Within PBE, a sheet of BiSbTe3 is found to have a direction-averaged hole mass m_h (harmonic mean) of 0.525 mₑ.
Within GLLB-SC, orthorhombic ordered SnS₁.₅Se₀.₅ (Ima2, no. 46) (remark: doubtful) is found to have a direction-averaged hole mass m_h (harmonic mean) of 0.649 mₑ.
Within LDA, orthorhombic AgGaSeS (I2₁2₁2₁, no. 24) (-2% biaxial strain in the (001) plane) is found to have a direction-averaged hole mass m_h (harmonic mean) of 0.225 mₑ, a strain energy of 3.906 meV per atom and a half-trace of the in-plane stress tensor (compression negative) of -1.433 GPa.
orthorhombic Na₂Si₂O₅ (Ccc2, no. 37) was studied in r²SCAN (remark: doubtful), where its direction-averaged hole mass m_h (harmonic mean) equals 4.024 mₑ.
tetragonal ordered Ca₀.₅Sr₀.₅TiO₃ (P4mm, no. 99) (+3% biaxial strain in the (001) plane) was studied in GLLB-SC (remark: doubtful), where its direction-averaged hole mass m_h (harmonic mean) equals 1.812 mₑ.
trigonal BeZnSeTe (P3m1, no. 156) (+3% biaxial strain in the (0001) plane, other dimensions held) was studied in RPBE, where its direction-averaged hole mass m_h (harmonic mean) equals 0.308 mₑ.
Within PBE+D3, cubic K₂SiF₆ (Fm-3m, no. 225) (remark: doubtful) is found to have a direction-averaged hole mass m_h (harmonic mean) of 6.194 mₑ.
Within r²SCAN, jadeite (NaAlSi₂O₆) (+1.5% biaxial strain in the (001) plane, other dimensions held) is found to have a direction-averaged hole mass m_h (harmonic mean) of 2.524 mₑ, a strain energy of 4.198 meV per atom and a half-trace of the in-plane stress tensor (compression negative) of 4.738 GPa.
Within PBEsol, tetragonal Ba₂GaTaN₄ (P4mm, no. 99) (remark: doubtful) is found to have a direction-averaged hole mass m_h (harmonic mean) of 0.539 mₑ.
cubic KAg₃Li₄S₄ (P-43m, no. 215) was studied in MS2, where its direction-averaged hole mass m_h (harmonic mean) equals 0.544 mₑ.
Within PBE, trigonal SnTeSeO₈ (P3m1, no. 156) (remark: doubtful) is found to have a direction-averaged hole mass m_h (harmonic mean) of 4.898 mₑ.
Within r²SCAN, monoclinic Hf₂TiGeO₈ (Cm, no. 8) (remark: doubtful) is found to have a direction-averaged hole mass m_h (harmonic mean) of 5.066 mₑ.
KLaTi2O6 (Fm-3m) was studied in PBE (remark: doubtful), where its direction-averaged hole mass m_h (harmonic mean) equals 1.287 mₑ.
Within vdW-DF-C09, orthorhombic ordered Hf₀.₂₅Zr₀.₇₅O₂ (Pmmm, no. 47) (on the lattice of HfTi3O8) is found to have a direction-averaged hole mass m_h (harmonic mean) of 1.742 mₑ.
Within PBEsol, tetragonal BaZrO₃ (I4/mcm, no. 140) (-0.5% uniaxial strain along [001]) (remark: doubtful) is found to have a direction-averaged hole mass m_h (harmonic mean) of 1.329 mₑ.
A nanosheet of ordered MoS₁.₅Se₀.₅ (+1.5% uniaxial strain along a shortest lattice vector, other dimensions held) was studied in r²SCAN, where its direction-averaged hole mass m_h (harmonic mean) equals 2.357 mₑ, its strain energy equals 2.540 meV per atom and its uniaxial stress (tension positive) equals 1.917 N/m.
orthorhombic CdInAlO₄ (Imma, no. 74) (+3% biaxial strain in the (001) plane) was studied in LDA, where its direction-averaged hole mass m_h (harmonic mean) equals 1.320 mₑ.
trigonal ordered CdS₀.₅Se₀.₅ (P3m1, no. 156) (+1% biaxial strain in the (0001) plane) was studied in PBE+D4, where its direction-averaged hole mass m_h (harmonic mean) equals 0.251 mₑ, its strain energy equals 1.461 meV per atom and its half-trace of the in-plane stress tensor (compression negative) equals 0.837 GPa.
cubic PbZrO₃ (Pm-3m, no. 221) was studied in PBE (remark: doubtful), where its direction-averaged hole mass m_h (harmonic mean) equals 1.680 mₑ.
Within PBEsol, monoclinic NiP₂ (-1.6% biaxial strain in the (100) plane) is found to have a direction-averaged hole mass m_h (harmonic mean) of 0.422 mₑ, a strain energy of 10.22 meV per atom and a half-trace of the in-plane stress tensor (compression negative) of -7.240 GPa.
orthorhombic Ba₂YInSe₅ (Cmc2₁, no. 36) was studied in PBE, where its direction-averaged hole mass m_h (harmonic mean) equals 0.509 mₑ.
Within PBE, tetragonal ordered Sc₀.₈In₀.₂N (I4/mmm, no. 139) (remark: doubtful: the gap is so narrow that the bands may be inverted) is found to have a direction-averaged hole mass m_h (harmonic mean) of 0.371 mₑ.
Within LDA, monoclinic MnCl₂ (C2/m, no. 12) (+1.5% shear strain between [010] and [100]) (remark: doubtful) is found to have a direction-averaged hole mass m_h (harmonic mean) of 1.927 mₑ.
trigonal InGa₃Al₂As₆ (P3m1, no. 156) was studied in r²SCAN+rVV10, where its direction-averaged hole mass m_h (harmonic mean) equals 0.216 mₑ.
hexagonal ordered YIn₀.₅Ga₀.₅O₃ (P-6m2, no. 187) (+3.6% shear strain between [11-20] and [0001]) was studied in LDA, where its direction-averaged hole mass m_h (harmonic mean) equals 1.203 mₑ.
BeSc2P2S (P-6m2) was studied in PBEsol, where its direction-averaged hole mass m_h (harmonic mean) equals 0.383 mₑ.
hexagonal GaP (P6₃mc, no. 186) (on the lattice of GaAs) was studied in PBE, where its direction-averaged hole mass m_h (harmonic mean) equals 0.128 mₑ. As measured, unstrained GaP (F-43m) has a hole mass of 0.5 m_e (mean value).
Within PBE, rhombohedral ordered CdSn₀.₅Ge₀.₅O₃ (R3, no. 146) is found to have a direction-averaged hole mass m_h (harmonic mean) of 2.025 mₑ.
orthorhombic Bi₂Al₄O₉ (Pbam, no. 55) (+1% uniaxial strain along [010]) was studied in PBE (remark: doubtful), where its direction-averaged hole mass m_h (harmonic mean) equals 2.143 mₑ.
Within LDA, tetragonal LaBeSbO (P4/nmm, no. 129) is found to have a direction-averaged hole mass m_h (harmonic mean) of 0.273 mₑ.
Within r²SCAN, tetragonal LaBiAl₂O₆ (I-42m, no. 121) (-0.75% uniaxial strain along [100]) (remark: doubtful) is found to have a direction-averaged hole mass m_h (harmonic mean) of 1.200 mₑ.
fluorite ZrO₂ was studied in PBE, where its direction-averaged hole mass m_h (harmonic mean) equals 0.712 mₑ, its Hill-averaged shear modulus G_H equals 102.8 GPa, its Young's modulus E in the Hill approximation equals 269.4 GPa, its C11 equals 519.9 GPa and its C12 equals 93.85 GPa. Measurements on it find a Young's modulus of 200 GPa (cubic, ceramic, 293 K), a C11 of 410 GPa (cubic, single crystal, Y2O3-stabilised, 4-20 wt% Y2O3) and a C12 of 110 GPa (cubic, single crystal, Y2O3-stabilised, 4-20 wt% Y2O3). Measurements on ZrO2 (monoclinic, P21/c) find a shear modulus of 96 GPa (polycrystal, 298 K).